Computed values

formula & case & theory & workfunction [eV] \\
\hline
ZrTiTe4 & sheet, +2.4% biaxial strain in its plane & r²SCAN+D3(BJ)-ATM & 4.97 \\